Simulation summary

When Ta_{i} in beta-N4Si3 (charge +2, spin 3/2, about S6 symmetry, nucleus: N with 3 Si at 1.77 to 1.79 Å and 1 Ta at 2.37 Å, 2.37 Å from the atom with the most spin, mean of 6 alike) is calculated with PBEsol on HSE06 geometries, the a_iso(¹⁴N) is -0.31 MHz, the ¹⁴N anisotropic hyperfine constant b (A∥ = a + 2b) is -0.20 MHz, the CQ(¹⁴N) is -1.05 MHz and the site spin magnetisation (Voronoi-cell integration) is 0.045 electrons.

We ran RPBE on an Mo self-adatom at a close-packed step on Mo(110), Si impurities filling alternate edge positions (remark: the adatom is metastable, as it's lower once it enters or rearranges the surface; the added element's arrangement is assumed) and found that its E_step − E_terrace (adatom at the lower step edge) is -0.293 eV.

When the reaction Si-O + NH3 → Si-NH2 + H-O of one molecule with one Si-O bond in a-SiO2 (normal density, bond-switching model) (at one 1.63 Å bond picked for a low transition state, with the attacked Si bonded to 4 O, and the leaving O to 2 Si at an angle of 133° to the bond, at the transition state) is calculated with r²SCAN+rVV10 (remark: the glass is a bond-switching model), the net atomic charge on the attacked Si (Bader) is 3.22 e, the Bader charge of the leaving oxygen is -1.53 e, the Bader charge on the N atom of the molecule is -1.54 e and the transferred-H Bader charge is 0.58 e.

We ran r²SCAN+rVV10 on wurtzite Al0.67Sc0.33N in which Zn replaces 4.17% of the cations and O replaces 4.17% of the anions (stress-free, one quasi-random Al30Sc16Zn2N46O2 cell) and found that its c-axis longitudinal speed of sound under open-circuit conditions is 8.55 km s⁻¹.

When a free-standing (100) slab of monoclinic (P21/c) Hf0.5Zr0.5O2 with 6 cation layers (Hf and Zr in alternate planes, at -1.5% biaxial strain, bare) is calculated with r²SCAN+rVV10 (remark: not checked against measurements), the effective coordination number in cation layer 1 from the surface, averaged over both faces is 5.3, the effective coordination number in cation layer 2 from the surface, averaged over both faces is 6.8 and the effective coordination number in cation layer 3 from the surface, averaged over both faces is 6.8.

When an O atom (bonded to Mo, and to Al and Ru of the surface) of intact adsorbed MoO2Cl2 on clean RuAl(110) (coverage 1.00 per nm²) is calculated with r²SCAN ΔSCF on r²SCAN+rVV10 geometries (remark: its lab check passed, but had no case like this; partly dissociated, with a bond stretched by over 18%; at best metastable, as a reacted form is lower), the O 1s core-level binding energy relative to EF (calibrated against one experimental peak) is 530.13 eV.

When S substituting for Si at the coincidence interface of Si-terminated CoSi2(111) with N-terminated wurtzite AlN(000-1) (substituting for Si 1.9 Å from the interface plane, one solute atom per 1.10 nm², matched at 9:13 surface cells, rotated by 13.9°, AlN strained by 0.7% and 0.7%) is calculated with r2SCAN (remark: not checked against measurements; an idealized interface, with no sites tried inside the AlN; the solute relaxes over 1 Å off that site), the E_seg relative to a substitutional site in bulk CoSi2 (negative if bound) is -0.29 eV.

We ran ωB97X-D3(BJ) on gaseous PdH2 (name: palladium dihydride) (remark: a species has a lower, rearranged form) and found that its harmonic vibrational frequency of mode 1 of 3 (ascending order) is 727 1/cm, its harmonic vibrational frequency of mode 2 of 3 (ascending order) is 1753 1/cm and its harmonic vibrational frequency of mode 3 of 3 (ascending order) is 1883 1/cm.

We ran scalar-relativistic CCSD(T) on a pair of neutral N and Ca atoms in vacuum (lowest electronic state found, relative to the separate atoms) (remark: not checked against measurements) and found that its pair potential V(r) at r = 1.6 Å is 0.473 eV and its pair potential V(r) at r = 1.8 Å is -0.489 eV.

We ran rev-vdW-DF2 on Cu(hfac)(cod) adsorbed on Cu(111) (cod: 1,5-cyclooctadiene, hfac: hexafluoroacetylacetonate) (remark: this method missed its lab check; some starts fell apart, so it may be short-lived) and found that its E_ads (negative if bound) is -1.03 eV and its formation energy with Cu(s), CH4(g), H2O(g), HF(g) and H2(g) as reference species is 16.92 eV.

We ran ωB97M-V//ωB97X-D3(BJ) on the gas-phase dissociation Cu(acac)(PF3)⁺ → Cu(acac)⁺ + PF3 (acac: acetylacetonato) (remark: not checked against measurements; the double hybrid and the other functionals disagree) and found that its dissociation energy (T = 0 K) is 1.18 eV.

When Be-Zr co-doped wurtzite AlN with 8.33% Be and 8.33% Zr on the cation sites (stress-free, one quasi-random Al40Be4Zr4N48 cell) is calculated with r²SCAN+rVV10, the density is 3.533 g/cm3, the effective polar phonon frequency perpendicular to the c axis is 627 1/cm and the c-axis effective polar phonon wavenumber is 493 1/cm.

We ran ωB97M-V//ωB97X-D3(BJ) on the gas-phase dissociation SnMe3(CH2Ph) → SnMe3 + CH2Ph (remark: not checked against measurements) and found that its 0 K bond dissociation energy is 2.54 eV.

When polar orthorhombic (Pca21) HfO2 (clamped to the polar phase's (101) plane at -1% biaxial strain, in its own lowest orientation) is calculated with r2SCAN (remark: not checked against measurements), the energy relative to the polar o-phase (Pca2_1) film is 0.0 meV per formula unit.

When a pair of neutral V and Zr atoms in vacuum (lowest electronic state found, spin-unrestricted) is calculated with scalar-relativistic Hartree-Fock (remark: unlike r2SCAN's), the Nα − Nβ at R = 0.25 Å is 3, the Nα − Nβ at R = 0.45 Å is 3, the Nα − Nβ at R = 1.3 Å is 3, the Nα − Nβ at R = 1.4 Å is 3, the Nα − Nβ at R = 1.5 Å is 3 and the Nα − Nβ at R = 1.8 Å is 1.

We ran optB88-vdW//rev-vdW-DF2 on the dissociation step *CH3C → *CH3 + *C on the (111) facet of Ir (remark: the same calculation in rev-vdW-DF2 missed its lab check) and found that its transition-state energy relative to the adsorbed reactant is 1.84 eV.

We ran r²SCAN+rVV10//rev-vdW-DF2 on H atom transfer from adsorbed AlH(CH3)I to the Al-terminated θ-CuAl2(001) surface, leaving Al(CH3)I* (remark: the same calculation in rev-vdW-DF2 missed its lab check) and found that its transition-state energy relative to the adsorbed reactant is 0.56 eV and its apparent activation barrier, referenced to the gas-phase reactant is -1.51 eV.

We ran LAK on r²SCAN geometries on an In atom (neighbours O at 2.08, 2.08, 2.11 and 2.14 Å; H at 1.97 Å; nearest metal In at 3.00 Å; 1.97 Å from the defect) at interstitial H (charge 0; as H on metal; nearest metals Zn at 1.9 Å, In at 2.0 Å, Ga at 2.6 Å, In at 2.9 Å and Zn at 3.0 Å) in amorphous oxide with a metal composition of In:Ga:Zn = 3:1:2 (remark: a learned potential made the glass; the structure isn't a minimum in HSE06; the isotropic part lacks core polarization; this form is never the stable one in HSE06) and found that its ¹¹⁵In Fermi contact hyperfine coupling is -203 MHz, its A_min(¹¹⁵In) (hyperfine principal value of smallest magnitude) is -164 MHz, its ¹¹⁵In hyperfine coupling tensor principal component (intermediate in magnitude) is -214 MHz and its A_max(¹¹⁵In) (hyperfine principal value of largest magnitude) is -230 MHz.

When the gas-phase dissociative ionization e⁻ + Ag(NH3) → Ag⁺ + NH3 + 2 e⁻ is calculated with ωB97M-V//ωB97X-D3(BJ) (remark: not checked against measurements), the 0 K thermochemical limit for the reaction is 7.50 eV.

We ran PBEsol + non-self-consistent spin-orbit coupling on rescaled r²SCAN geometries on a free-standing 0.43 nm thick (111) film of IrAl in Pm-3m (5 atomic layers, both faces Al-terminated, 300 K, current along [1-21]) (remark: not checked against measurements; very sensitive to the Fermi level) and found that its ballistic-limit G/W (chemical potential shift Δμ = -0.2 eV) is 4.88 G₀/nm, its ballistic-limit G/W (chemical potential shift Δμ = -0.1 eV) is 4.65 G₀/nm, its ballistic-limit G/W (chemical potential shift Δμ = +0.1 eV) is 1.85 G₀/nm and its ballistic-limit G/W (chemical potential shift Δμ = +0.2 eV) is 1.64 G₀/nm.

We ran r2SCAN on an O atom (bonded to 2 In and 2 Zn; 3.57 Å from the defect) at an O vacancy holding one H (charge +1; as H on metal; the missing O was bonded to 2 In and 2 Zn; nearest metals Zn at 1.8 Å, In at 2.1 Å, In at 2.3 Å, Zn at 2.5 Å and In at 3.1 Å) in amorphous oxide with a metal composition of In:Ga:Zn = 1:1:2 (remark: not checked against measurements; a learned potential made the glass; without the cell's charged background, about 0.2 eV higher per unit of positive charge; with the core hole its sign may differ) and found that its initial-state contribution to the O 1s binding energy shift from the average over O atoms in the defect-free film is -0.19 eV and its change in the atom's initial-state O 1s binding energy on introducing the defect is -0.01 eV.

When C migration by the interstitial mechanism in C54 TiSi2 in Fddd (path: the lowest for long-range travel along one line) is calculated with RPBE (remark: a rival form or path lies close; not checked against measurements), the migration volume ΔVm = ∂Em/∂P is 6.4 Å^3, the biaxial strain sensitivity of the activation energy for migration, (001) plane, tension positive is -237 meV/% and the dE_m/dε (uniaxial stress ∥ [100], tensile ε > 0) is -69 meV/%.

When the reaction O-H* + hexyne → O-(hexyne·H)* (hexyne = 3-hexyne) on amorphous MoO3 slab with a surface OH density of 4.1 per nm², modeling the native oxide on molybdenum (1.46 nm² cell, gas at 10 Pa) is calculated with transition-state theory on rev-vdW-DF2//r²SCAN+rVV10 (remark: this method missed its lab check on sticking probabilities; one patch of a glass that a learned potential made), the activation energy for reaction out of the adsorbed state from the Arrhenius equation at 250 °C is 0.70 eV, the log k (base 10, k in s⁻¹) for the surface reaction from the adsorbed state at 250 °C is 5.2 and the log₁₀ of the forward reaction rate per surface site (s⁻¹) at 250 °C, back reaction ignored is -3.5.

We ran transition-state theory on HSE06-D3(BJ)//r²SCAN+rVV10 on the reaction O-H* + RuCpEt(CO)2 → O-Ru(C5H5)(CO)2* + C2H6 (RuCpEt(CO)2 = dicarbonyl(cyclopentadienyl)(ethyl)ruthenium) on model native oxide of Cu: Cu2O(100), bridging OH coverage 5.6 per nm² (1.43 nm² cell, gas at 10 Pa) (remark: r2SCAN+rVV10 missed its lab check on sticking probabilities; with estimated vibrations) and found that its log k (base 10, k in s⁻¹) for the surface reaction from the adsorbed state at 250 °C is -7.5.

When the gas-phase ion-pair formation e⁻ + SiMe3(SH) → SiMe2(SH)⁺ + CH3⁻ + e⁻ is calculated with B2GP-PLYP-D3(BJ)//ωB97X-D3(BJ) (remark: not checked against measurements), the 0 K thermochemical limit for the reaction is 10.06 eV.

We ran r²SCAN+rVV10 on the reaction Si-O + NH3 → Si-NH2 + H-O of one molecule with one Si-O bond in OSG network (SiCOH) of composition Si30C10O55H30 with a third as many CH3 groups as silicon atoms (at one 1.62 Å bond picked for a low transition state, with the attacked Si bonded to 4 O, and the leaving O to 2 Si at an angle of 122° to the bond) (remark: the glass is a bond-switching model; the starting state may be no true minimum) and found that its zero-point correction ΔE_ZPE for the intact molecule adjacent to the bond before reaction (vs. isolated molecule and pristine glass) is 0.04 eV.

We ran HSE06 on Ca-Ta co-doped wurtzite AlN with 33.3% Ca and 16.7% Ta on the cation sites (stress-free, one quasi-random Al24Ca16Ta8N48 cell, single domain) (remark: not checked against measurements; functionals disagree widely) and found that its piezoelectric stress coefficient e33 is 1.97 C/m².

We ran r²SCAN ΔSCF on r²SCAN+rVV10 geometries on an O atom (in C2H6AlO3; bonded to 2 O) of the adsorbed product of the step O-AlMe2* + O3 → O-AlMe(OOOMe)* (earlier: AlMe3 monomer binds at O-H and loses Me as CH4) on hydroxylated α-Al2O3(0001) slab carrying 15.3 bridging OH groups per square nanometer of surface (coverage 0.73 per nm²) (remark: its lab check passed, but had no case like this; the product may have lower forms; less sure, as electrons probably drifted into a level that the hole pulls down) and found that its O 1s binding energy (referenced to the vacuum level of the adsorbate-free surface, calibrated to one measured line) is 538.51 eV, its oxygen 1s core-electron binding energy shift (ΔCEBE) from the same level in the substrate is 4.27 eV and its relaxation contribution to the O 1s chemical shift with respect to the substrate peak is 0.20 eV.

When H_{i} in β-Ga2O3 in No. 12 is calculated with HSE06 (remark: a lower state may be missing), the maximum stable charge state, q_max is 1 e and the lower limit of the stable charge states is 0.00 e.

We ran HSE06 on r²SCAN geometries on an O atom (bonded to 2 In and 2 Zn; 3.17 Å from the defect) at an O vacancy holding one H (charge +1; as H on metal; the missing O was bonded to 1 In, 1 Ga and 1 Zn; nearest metals In at 2.0 Å, Zn at 2.0 Å, Ga at 3.4 Å, In at 3.6 Å and Zn at 4.1 Å) in low-density non-crystalline InGaZnO4 (mass density 4.75 g/cm³) (remark: such values missed their lab check; a learned potential made the glass) and found that its ¹⁷O quadrupolar coupling constant C_Q is 1.56 MHz.

When Li2RhAl in F-43m (r2SCAN structure) is calculated with PBEsol, the ρ₀λ figure of merit in the constant-mean-free-path approximation is 9.59 ×10⁻¹⁶ Ω m².

We ran r²SCAN + a Boltzmann size-effect model on GaLi2Rh in No. 216 ((111) top surface, current in that plane and perpendicular to [10-1], single crystal with fully diffuse surfaces) (remark: not checked against measurements; its bulk resistivity comes from a calculation that missed its lab check) and found that its 295 K resistivity of a 5 nm-thick film is 16.1 uOhm cm, its 295 K resistivity of a 10 nm-thick film is 12.2 uOhm cm and its 295 K resistivity of a 20 nm-thick film is 10.1 uOhm cm.